Computed values

Fe3As(10-10) surface (space group P6_3/mmc), 4.3 Å thick layer
functional: HSE03
electronic density of states near the Fermi level (within about 0.2 eV): 0.361 states/eV per atom
spin polarization near EF: 4.48 %
largest local spin magnetic moment μ_spin: 2.995 μ_B